First-principles data

In<sub>6</sub>P<sub>4</sub>AsSb (C2), neutral P vacancy (VP) (site 4 of 4), 36-atom host supercell
functional: SCAN+rVV10
remark: doubtful: the moment doesn't fit the electron count, so bands are partly filled on this k-mesh
net spin magnetic moment per cell: 0.788 μB
largest local magnetic moment (spin contribution): 0.066 μB

2H-MoS2 (P63/mmc), Na substituting for Mo, 1 in 18
functional: vdW-DF2
remark: doubtful: the moment doesn't fit the electron count, so bands are partly filled on this k-mesh
net spin magnetic moment per cell: 1.112 μB
largest local magnetic moment (spin contribution): 0.136 μB

PbAl<sub>2</sub>ZrO<sub>6</sub> (R3), neutral Zr on the Pb site (ZrPb), 70-atom host supercell
functional: DFT (LDA)
net spin magnetic moment per cell: 1.999 μB
largest local magnetic moment (spin contribution): 0.558 μB

Al2TaNbO8 (C2), neutral Ta-on-Al antisite (site 2 of 2), 24-atom cell
functional: DFT-PBEsol
remark: doubtful: the moment doesn't fit the electron count, so bands are partly filled on this k-mesh
net spin magnetic moment per cell: 1.336 μB
largest local magnetic moment (spin contribution): 0.382 μB

Mg<sub>2</sub>C (Fm-3m), Y-on-Mg substitution (YMg), 1 in every 32 substituted
functional: DFT (LDA)
remark: doubtful: the smearing may have much effect on the result
net spin magnetic moment per cell: 0.001 μB
largest local magnetic moment (spin contribution): 0.000 μB

K2FeGeTe4 (I-42m), Cr substituting for Fe, 1 in 4
functional: DFT-r2SCAN
net spin magnetic moment per cell: 16 μB
largest local magnetic moment (spin contribution): 3.820 μB

Al<sub>7</sub>As<sub>2</sub>Sb<sub>5</sub> (Cm), neutral Al vacancy (VAl) (site 7 of 7), 42-atom host supercell
functional: DFT-HSE06
remark: doubtful
net spin magnetic moment per cell: 0.500 μB
largest local magnetic moment (spin contribution): 0.214 μB

In7FeSe8 (P3m1), close pair
functional: BEEF-vdW
net spin magnetic moment per cell: 7.999 μB
largest local magnetic moment (spin contribution): 3.283 μB

Rb2ZnPo2 (Ibam), B substituting for Zn, 1 in 6
functional: DFT-PBEsol
remark: doubtful: the moment doesn't fit the electron count, so bands are partly filled on this k-mesh
net spin magnetic moment per cell: 0.889 μB
largest local magnetic moment (spin contribution): 0.183 μB

Ba2VO4 (P21/c), Cl substituting for O (site 3 of 4), 1 in 16
functional: r²SCAN+rVV10
net spin magnetic moment per cell: 5 μB
largest local magnetic moment (spin contribution): 1.320 μB

MnGaAlO4 (Cmcm), neutral Ga-on-Mn antisite, 28-atom cell
functional: r²SCAN+rVV10
remark: not the ground state; doubtful: the moment doesn't fit the electron count, so bands are partly filled on this k-mesh
net spin magnetic moment per cell: 15 μB
largest local magnetic moment (spin contribution): 4.398 μB

RbMo3S3 (rubidium molybdenum sulfide) (P63/m, No. 176), Mn replacing Mo, 8.33% Mn doping
functional: BLYP
remark: doubtful: the moment doesn't fit the electron count, so bands are partly filled on this k-mesh
net spin magnetic moment per cell: 1.667 μB
largest local magnetic moment (spin contribution): 1.749 μB

Al<sub>5</sub>NP<sub>4</sub> (I-4), neutral P vacancy (VP), 30-atom host supercell
functional: PBEsol+D3(BJ)
net spin magnetic moment per cell: 0.978 μB
largest local magnetic moment (spin contribution): 0.059 μB

Bi<sub>2</sub>Si<sub>3</sub>O<sub>9</sub> (P6<sub>3</sub>/m), Ru-on-Bi substitution (RuBi), 1 in every 4 substituted
functional: r²SCAN+rVV10
net spin magnetic moment per cell: 1 μB
largest local magnetic moment (spin contribution): 0.802 μB

MnAuSe<sub>4</sub> (P2/m), Cd-on-Mn substitution (CdMn), 25% Cd doping
functional: DFT-HSE06
net spin magnetic moment per cell: 10.92 μB
largest local magnetic moment (spin contribution): 3.804 μB

monoclinic ZrO<sub>2</sub>, In-on-Zr substitution (InZr), 1 in every 16 substituted
functional: DFT-PBEsol
remark: doubtful
net spin magnetic moment per cell: 0.368 μB
largest local magnetic moment (spin contribution): 0.037 μB